Simulation summary

When BaV4O6 in P4/mmm is calculated with hybrid DFT (HSE06) (remark: doubtful: it includes the strain energy of another functional's geometry), the energy of formation is -2.5 eV per atom.
We ran PET-OMAD-S (machine-learned potential) on MgPd5Al4 in P4/mmm and found that its energy of formation is -0.9 eV per atom.
When CuNi2InSb in P3m1 is calculated with PET-OMat-S (machine-learned potential), the energy of formation is -0.1 eV per atom.
We ran DFT (PBEsol) on Pb2InNbO6 in Fm-3m and found that its energy of formation is -1.8 eV per atom.
When Mg2PdAu3Zn10 in Cm is calculated with DFT (r2SCAN), the energy of formation is -0.2 eV per atom.
When Na4GaI5 in C2/m is calculated with DFT (r2SCAN), the energy of formation is -1.4 eV per atom.
We ran DFT (r2SCAN) on InAl3PSb3 in Pmm2 and found that its energy of formation is -0.3 eV per atom.
When Fe3NiSi4 in R3 is calculated with rMS-RPBEl (remark: doubtful: it includes the strain energy of another functional's geometry), the energy of formation is -0.5 eV per atom.